Calculated properties

r²SCAN run on one additional Ar atom incorporated in an amorphous TiN matrix, mean over cells (remark: not checked against measurements; the glass itself settled at a site, which makes this unsure; a most stable site has a host atom moved to another place, and a lower one may have been missed; leaves out a cell with no converged saddle; a learned potential made the glass) finished: zero-point correction to the activation energy of diffusion = 0.00 eV